Computed values

crystal	space group	theory	remark	energy of formation [eV per atom]
NaIF<sub>6</sub>	R-3	r2SCAN	-	-2.0
Sr<sub>2</sub>CaAl	P4/mmm	r2SCAN	-	-0.1
TaIrNiZn	I-4m2	HSE06	-	-0.5
Cs2AgTlCl4F2	I4/mmm, no. 139	r2SCAN+SOC	-	-1.7
La2SnN	R-3m	PBEsol	-	-1.0
BaCaZnTe<sub>3</sub>	Cmcm	vdW-DF-cx	doubtful: it includes the strain energy of another functional's geometry	-1.3
PdSi<sub>2</sub>	Pnnm	PBEsol	-	-0.3
Ca<sub>2</sub>ZnGa	Fm-3m	vdW-DF3-opt1	-	-0.4
Sn<sub>6</sub>S<sub>2</sub>Se<sub>3</sub>Te	P2/m	PBEsol	-	-0.4
Sc<sub>3</sub>Bi<sub>2</sub>S	Immm	SOGGA11	-	-1.2
Na<sub>2</sub>Al<sub>2</sub>P<sub>2</sub>S	C2/m	PET-OMat-S (machine-learned potential)	-	-0.7
ZnGeO<sub>3</sub> (zinc metagermanate)	P-1	PBEsol	-	-1.5
Mg<sub>2</sub>TiAl	P4/mmm	r2SCAN	-	-0.1
GePb8C	R3m	PBEsol	-	0.7
LaYTl<sub>2</sub>S<sub>4</sub>	P2/m	vdW-DF-cx	doubtful: it includes the strain energy of another functional's geometry	-1.7
In<sub>3</sub>VSe<sub>4</sub>	I-43m	PET-OMat-S (machine-learned potential)	-	-0.5
Li<sub>2</sub>SiSe<sub>3</sub>	Imm2	HSE06	-	-1.0
BaCuIn	P-6m2	PET-MAD-S 1.6 (machine-learned potential)	-	-0.3
In<sub>2</sub>BiSbSe<sub>4</sub>	P2/m	r2SCAN+SOC	-	-0.4
Ca<sub>2</sub>AgAs	Fm-3m	PET-MAD-S 1.6 (machine-learned potential)	-	-0.8
VGa	Cmcm	BEEF-vdW	-	-0.1
stannite-type silver zinc tin sulfide	-	PBEsol+D3(BJ)	-	-0.5
FrAu<sub>2</sub>CuS<sub>2</sub>	C2/m	r2SCAN+D3(BJ)	doubtful: it includes the strain energy of another functional's geometry	-0.6
Ti2IrNiCu2Al2	P-4m2	r2SCAN+rVV10	doubtful: it includes the strain energy of another functional's geometry	-0.6